DFT results

crystal & space group & case & theory & remark & result \\
\hline
HInS & Pm & -2% uniaxial deformation along [001] & r2SCAN+D3(BJ) & - & E_strained − E_unstrained 1.809 meV/atom; tension-positive uniaxial stress -1.218 GPa \\
GaSSeTl & P63mc & +3.6% uniaxial deformation along [11-20] & rev-vdW-DF2 & - & E_strained − E_unstrained 5.367 meV/atom; tension-positive uniaxial stress 1.801 GPa \\
Co2Ni3Si10 & Immm & ε_biax = +2.4% in the (001) plane, all other strains zero & GFN1-xTB (tight binding) & - & E_strained − E_unstrained 12.39 meV/atom; average in-plane normal stress (+ tensile, − compressive) 5.329 GPa \\
Sb4Te3 & R-3m & -4.5% uniaxial deformation along [11-20] & LDA+SOC & doubtful: it relaxed to a cell whose proportions differ from the given one's by over 8% & E_strained − E_unstrained 9.437 meV/atom; tension-positive uniaxial stress -2.220 GPa \\
ordered ZrS0.2Se1.8 & P3m1 & (0001)-plane biaxial strain: -3% & rVV10 & - & E_strained − E_unstrained 19.49 meV/atom; average in-plane normal stress (+ tensile, − compressive) -4.063 GPa \\
Ba2O6SeZn & Fm-3m & +1.2% uniaxial deformation along [001] & r2SCAN & - & E_strained − E_unstrained 0.297 meV/atom; tension-positive uniaxial stress 0.753 GPa \\
CdHgTe4Zn2 & Pm & ε_biax = +2.4% in the (001) plane, all other strains zero & Stillinger-Weber (force field) & - & E_strained − E_unstrained 11.71 meV/atom; average in-plane normal stress (+ tensile, − compressive) 2.436 GPa \\
Cu2O2Sr & I41/amd & (100)-plane biaxial strain: -1.5% & rigid-ion Morse (force field) & - & E_strained − E_unstrained 3.830 meV/atom; average in-plane normal stress (+ tensile, − compressive) -3.110 GPa \\